Computed values

| crystal | space group | case | theory | remark | result |
|---|---|---|---|---|---|
| InGaZnO4 | P2/m | Si on Ga's site next to a vacancy of In, with its cations ordered, on the In site with 6 O neighbours at a mean 2.19 Å, net spin 1 μB at charge -1 and 0 μB at charge -2 | r2SCAN + one-dimensional multiphonon theory with HSE06 coupling | from an extrapolated curve; near or past the s-wave limit, so it only shows fast capture; such values missed their lab check badly, and real capture can be far faster | direct multiphonon capture cross-section at 300 K (hole capture at charge -2) 3.4e-14 cm² |
| diamond cubic Si | Fd-3m | Au on Si's site next to B on Si's site, net spin 2 μB at charge 0 and 3 μB at charge -1 | HSE06 + one-dimensional multiphonon theory | the spin is unsure; the pair isn't bound at some charges; other routes probably dominate; such values missed their lab check badly, and real capture can be far faster | direct multiphonon capture cross-section at 300 K (electron capture at charge 0) 4.8e-24 cm²; direct multiphonon capture cross-section at 450 K (electron capture at charge 0) 1.7e-22 cm²; direct multiphonon capture coefficient at 300 K (electron capture at charge 0) 1e-16 cm³/s; activation energy of the capture cross-section near 300 K (electron capture at charge 0) 0.23 eV |
| sinoite (Si2N2O) | - | vanadium at the Si position, μ_tot(q = +1) = 0 μB, μ_tot(q = 0) = 1 μB | HSE06 + one-dimensional multiphonon theory | depends on where the coupling is taken; such values missed their lab check badly, and real capture can be far faster | direct multiphonon capture cross-section at 300 K (hole capture at charge 0) 1.1e-19 cm²; direct multiphonon capture cross-section at 150 K (hole capture at charge 0) 1.2e-19 cm²; direct multiphonon capture cross-section at 450 K (hole capture at charge 0) 1.3e-19 cm²; direct multiphonon capture coefficient at 300 K (hole capture at charge 0) 8.6e-13 cm³/s; activation energy of the capture cross-section near 300 K (hole capture at charge 0) 0.00 eV |
| θ-Al2O3 | C2/m | vacancy of O, on the O site with 3 Al neighbours at a mean 1.83 Å, net spin 1 μB at charge +1 and 0 μB at charge 0, in a metastable form at charge 0 | r2SCAN + one-dimensional multiphonon theory with HSE06 coupling | one charge is never the lowest (negative U); other routes probably dominate; such values missed their lab check badly, and real capture can be far faster | direct multiphonon capture cross-section at 300 K (electron capture at charge +1) 2.3e-16 cm² |
| BN | F-43m | interstitial B, net spin 1 μB at charge 0 and 0 μB at charge -1 | HISS + one-dimensional multiphonon theory with HSE06 coupling | such values missed their lab check badly, and real capture can be far faster | direct multiphonon capture cross-section at 300 K (electron capture at charge 0) 5.7e-20 cm² |
| β-Si3N4 | P63/m, hexagonal | nearest-neighbor Ti_Si–Vac_N pair, N site with 3 Si ligands, mean bond length 1.73 Å, net spin moment 1 μB when the charge is 0 and 0 μB when it is -1 | r2SCAN + one-dimensional multiphonon theory with HSE06 coupling | other routes probably dominate; depends on where the coupling is taken; such values missed their lab check badly, and real capture can be far faster | direct multiphonon capture cross-section at 300 K (hole capture at charge -1) 3.2e-19 cm² |
| monoclinic HfO2 | - | nearest-neighbor Vac_O–H_i pair, 3-fold Hf-coordinated O site, mean distance 2.08 Å, total magnetic moment 1 μB for q = +2 and 0 μB for q = +1, metastable configuration for q = +1 | HISS + one-dimensional multiphonon theory with HSE06 coupling | one charge is never the lowest (negative U); the pair isn't bound at some charges; other routes probably dominate; such values missed their lab check badly, and real capture can be far faster | direct multiphonon capture cross-section at 300 K (electron capture at charge +2) 5.6e-17 cm² |
| GaN | - | nearest-neighbor Mn_Ga–Vac_N pair, μ_tot(q = +3) = 4 μB, μ_tot(q = +2) = 3 μB | HISS + one-dimensional multiphonon theory with HSE06 coupling | a lower electronic state was found; the repulsion is overstated; such values missed their lab check badly, and real capture can be far faster | direct multiphonon capture cross-section at 300 K (hole capture at charge +2) 5.9e-19 cm² |
| HfZrO4 | Pc | La on Zr's site, net spin 2 μB at charge +1 and 1 μB at charge 0 | HISS + one-dimensional multiphonon theory with HSE06 coupling | the same atoms are lower as another defect; the host also self-traps holes; near or past the s-wave limit, so it only shows fast capture; such values missed their lab check badly, and real capture can be far faster | direct multiphonon capture cross-section at 300 K (hole capture at charge 0) 1.8e-14 cm² |
| zinc-blende ZnS | F-43m, cubic | P_S, μ_tot(q = +1) = 0 μB, μ_tot(q = 0) = 1 μB | DD-r2SCAN + one-dimensional multiphonon theory with HSE06 coupling | a lower electronic state was found; one vibration describes it poorly; such values missed their lab check badly, and real capture can be far faster | direct multiphonon capture cross-section at 300 K (hole capture at charge 0) 1.2e-14 cm² |
| rutile GeO2 | - | N_O, total magnetic moment 1 μB for q = +2 and 0 μB for q = +1, metastable configuration at q = +2 | HISS + one-dimensional multiphonon theory with HSE06 coupling | one charge is never the lowest (negative U); the carrier changes its orbital on the way; from an extrapolated curve; such values missed their lab check badly, and real capture can be far faster | direct multiphonon capture cross-section at 300 K (hole capture at charge +1) 8.8e-18 cm² |
| ZnO | - | nearest-neighbor In_Zn–Vac_Zn pair, μ_tot(q = +1) = 2 μB, μ_tot(q = 0) = 1 μB | HISS + one-dimensional multiphonon theory with HSE06 coupling | from an extrapolated curve; such values missed their lab check badly, and real capture can be far faster | direct multiphonon capture cross-section at 300 K (hole capture at charge 0) 2.1e-14 cm² |
| diamond-cubic Ge | Fd-3m | N on Ge's site next to Sn on Ge's site, net spin 0 μB at charge +1 and 1 μB at charge 0 | r2SCAN + one-dimensional multiphonon theory with HSE06 coupling | depends on the cell's size; from an extrapolated curve; other routes probably dominate; such values missed their lab check badly, and real capture can be far faster | direct multiphonon capture cross-section at 300 K (electron capture at charge +1) 2.6e-24 cm² |
| GaP | - | Ga_i, μ_tot(q = +1) = 0 μB, μ_tot(q = 0) = 1 μB | HSE06 + one-dimensional multiphonon theory | one charge is never the lowest (negative U); one vibration describes it poorly; from an extrapolated curve; other routes probably dominate; such values missed their lab check badly, and real capture can be far faster | direct multiphonon capture cross-section at 300 K (electron capture at charge +1) 5.7e-17 cm²; direct multiphonon capture cross-section at 150 K (electron capture at charge +1) 1.6e-20 cm²; direct multiphonon capture cross-section at 450 K (electron capture at charge +1) 6.7e-16 cm²; direct multiphonon capture coefficient at 300 K (electron capture at charge +1) 1.1e-09 cm³/s; activation energy of the capture cross-section near 300 K (electron capture at charge +1) 0.20 eV |
| AlN | - | nearest-neighbor Be_Al–H_i pair, μ_tot(q = -1) = 1 μB, μ_tot(q = -2) = 0 μB | DD-r2SCAN + one-dimensional multiphonon theory with HSE06 coupling | one charge is never the lowest (negative U); the pair isn't bound at some charges; from an extrapolated curve; other routes probably dominate; depends on where the coupling is taken; such values missed their lab check badly, and real capture can be far faster | direct multiphonon capture cross-section at 300 K (hole capture at charge -2) 3.5e-21 cm² |
| 4H-SiC | P63mc | interstitial Ru, net spin 0 μB at charge 0 and 1 μB at charge -1 | HSE06 + one-dimensional multiphonon theory | one charge is never the lowest (negative U); such values missed their lab check badly, and real capture can be far faster | direct multiphonon capture cross-section at 300 K (electron capture at charge 0) 1.9e-15 cm²; direct multiphonon capture cross-section at 150 K (electron capture at charge 0) 2.3e-15 cm²; direct multiphonon capture cross-section at 450 K (electron capture at charge 0) 1.7e-15 cm²; direct multiphonon capture coefficient at 300 K (electron capture at charge 0) 3.7e-08 cm³/s; activation energy of the capture cross-section near 300 K (electron capture at charge 0) -0.01 eV |
| c-In2O3 | - | Pd_In, In site with 6 O ligands, mean bond length 2.18 Å, net spin moment 0 μB when the charge is +1 and 1 μB when it is 0 | HISS + one-dimensional multiphonon theory with HSE06 coupling | the carrier changes its orbital on the way; the host also self-traps holes; such values missed their lab check badly, and real capture can be far faster | direct multiphonon capture cross-section at 300 K (hole capture at charge 0) 7.2e-19 cm² |
| rutile TiO2 | P42/mnm, tetragonal | F_O, μ_tot(q = +1) = 0 μB, μ_tot(q = 0) = 1 μB | HSE06 + one-dimensional multiphonon theory | depends on the cell's size; from an extrapolated curve; other routes probably dominate; such values missed their lab check badly, and real capture can be far faster | direct multiphonon capture cross-section at 300 K (electron capture at charge +1) 6.1e-17 cm²; direct multiphonon capture cross-section at 150 K (electron capture at charge +1) 1.5e-17 cm²; direct multiphonon capture cross-section at 450 K (electron capture at charge +1) 1.2e-16 cm²; direct multiphonon capture coefficient at 300 K (electron capture at charge +1) 7.6e-10 cm³/s; activation energy of the capture cross-section near 300 K (electron capture at charge +1) 0.05 eV |
| beta-Ga2O3 | C2/m, monoclinic | nearest-neighbor Vac_Ga–H_i pair, Ga site with 4 O ligands, mean bond length 1.84 Å, net spin moment 2 μB when the charge is +2 and 1 μB when it is +1 | HSE06 + one-dimensional multiphonon theory | the same atoms are lower as another defect; the carrier changes its orbital on the way; one vibration describes it poorly; from an extrapolated curve; other routes probably dominate; such values missed their lab check badly, and real capture can be far faster | direct multiphonon capture cross-section at 300 K (electron capture at charge +2) 3.4e-16 cm²; direct multiphonon capture cross-section at 150 K (electron capture at charge +2) 3.3e-16 cm²; direct multiphonon capture cross-section at 450 K (electron capture at charge +2) 3.3e-16 cm²; direct multiphonon capture coefficient at 300 K (electron capture at charge +2) 7.6e-09 cm³/s; activation energy of the capture cross-section near 300 K (electron capture at charge +2) 0.00 eV |
| rhombohedral LaAlO3 | - | vanadium at the Al position, μ_tot(q = +2) = 0 μB, μ_tot(q = +1) = 1 μB | HISS + one-dimensional multiphonon theory with HSE06 coupling | the carrier changes its orbital on the way; depends on where the coupling is taken; such values missed their lab check badly, and real capture can be far faster | direct multiphonon capture cross-section at 300 K (hole capture at charge +1) 2.1e-20 cm² |
| monoclinic ZrO2 | P21/c | Ga on Zr's site, net spin 1 μB at charge 0 and 0 μB at charge -1 | r2SCAN + one-dimensional multiphonon theory with HSE06 coupling | the same atoms are lower as another defect; the host also self-traps holes; from an extrapolated curve; such values missed their lab check badly, and real capture can be far faster | direct multiphonon capture cross-section at 300 K (hole capture at charge -1) 4.3e-15 cm² |
| C-type Y2O3 | - | Sc_Y, Y site with 6 O ligands, mean bond length 2.28 Å, net spin moment 1 μB when the charge is +1 and 0 μB when it is 0 | HSE06 + one-dimensional multiphonon theory | the host also self-traps holes; from an extrapolated curve; such values missed their lab check badly, and real capture can be far faster | direct multiphonon capture cross-section at 300 K (hole capture at charge 0) 3.1e-17 cm²; direct multiphonon capture cross-section at 150 K (hole capture at charge 0) 3.6e-18 cm²; direct multiphonon capture cross-section at 450 K (hole capture at charge 0) 9.4e-17 cm²; direct multiphonon capture coefficient at 300 K (hole capture at charge 0) 2.2e-10 cm³/s; activation energy of the capture cross-section near 300 K (hole capture at charge 0) 0.08 eV |
| α-quartz SiO2 | - | nearest-neighbor Al_Si–As_Si pair, μ_tot(q = +1) = 1 μB, μ_tot(q = 0) = 0 μB | HISS + one-dimensional multiphonon theory with HSE06 coupling | the carrier changes its orbital on the way; from an extrapolated curve; such values missed their lab check badly, and real capture can be far faster | direct multiphonon capture cross-section at 300 K (hole capture at charge 0) 4.5e-15 cm² |
| tetragonal SrTiO3 | I4/mcm | Tc on Ti's site, net spin 2 μB at charge +1 and 3 μB at charge 0 | r2SCAN + one-dimensional multiphonon theory with HSE06 coupling | the carrier changes its orbital on the way; depends on the cell's size; may include a distortion of the host itself; from an extrapolated curve; such values missed their lab check badly, and real capture can be far faster | direct multiphonon capture cross-section at 300 K (hole capture at charge 0) 2.3e-16 cm² |
| A-La2O3 | - | Co_La, μ_tot(q = +3) = 5 μB, μ_tot(q = +2) = 6 μB | DD-r2SCAN + one-dimensional multiphonon theory with HSE06 coupling | the same atoms are lower as another defect; may be a broken-symmetry spin state; the spin is unsure; the host also self-traps holes; such values missed their lab check badly, and real capture can be far faster | direct multiphonon capture cross-section at 300 K (hole capture at charge +2) 4e-18 cm² |